DFT results

compound, symmetry, case, theory, remark, result
alpha-quartz SiO2, "P3_221, No. 154", "pair made of fluorine at the oxygen position and zirconium at the silicon position (F_O–Zr_Si), charge 0, spin 1/2, about C1 symmetry, nucleus: Si with 3 O at 1.61 to 1.62 Å and 1 F at 1.69 Å, 3.01 Å from the atom with the most spin", r2SCAN on HSE06 geometries, this charge is never the stable one, Voronoi spin population of the atom 0.174 electrons
hydroxylated m-HfO2(001) surface with 7.6 nm⁻² of bridging OH, -, "reaction O-H* + O-Mg(C5H5)* → (O)2Mg* + CpH (later ligand exchange; following O-H* + MgCp2 → O-Mg(C5H5)* + CpH; the grafted Mg is bonded to two O and one OH of the surface), 1.06 nm² cell", transition-state theory on rev-vdW-DF2//r2SCAN+rVV10, r2SCAN+rVV10 missed its lab check on barriers; the products lie above the transition state, decadic logarithm of the unimolecular rate constant in s⁻¹ for barrier crossing at 100 °C -2.4; decadic logarithm of the unimolecular rate constant in s⁻¹ for barrier crossing at 200 °C 0.8; decadic logarithm of the unimolecular rate constant in s⁻¹ for barrier crossing at 300 °C 2.8; decadic logarithm of the unimolecular rate constant in s⁻¹ for barrier crossing at 400 °C 4.3